Calculated properties

Tl2CdZnF6 [P4/mmm], at 4 GPa
functional: B3PW91
calculated minimum vertical band gap: 5.542 eV

tetragonal AuInAt4 [No. 82]
functional: HSE06
calculated minimum vertical band gap: 1.675 eV

Hg2Cd2S3Se [P3m1]
functional: HSE06
calculated minimum vertical band gap: 0.908 eV

rhombohedral Sc2GeSnO6 [No. 146]
functional: HSE06
calculated minimum vertical band gap: 3.352 eV

tetragonal perovskite potassium metaniobate
functional: OFR2
calculated minimum vertical band gap: 2.495 eV

monoclinic CdScGaSe2Te2 [No. 5]
functional: HSE06
calculated minimum vertical band gap: 2.417 eV

tetragonal CuZn2GaS4 [No. 82]
functional: MVS
calculated minimum vertical band gap: 2.176 eV

orthorhombic YSeO [No. 64]
functional: LDA
remark: doubtful: the gap is so narrow that the bands may be crossed or inverted
calculated minimum vertical band gap: 1.324 eV

orthorhombic AgPSnS4 [No. 74]
functional: HISS+SOC
calculated minimum vertical band gap: 1.643 eV

tetragonal KRb2CuO2 [No. 139]
functional: DD-r2SCANH
calculated minimum vertical band gap: 4.096 eV

rhombohedral Pb5S2Se2Te [No. 160], uniaxially strained by +1% along [0001]
functional: AM05
calculated minimum vertical band gap: 0.382 eV

rhombohedral SnGeO3 [No. 148]
functional: GW (G₀W₀@r2SCAN)
calculated minimum vertical band gap: 4.476 eV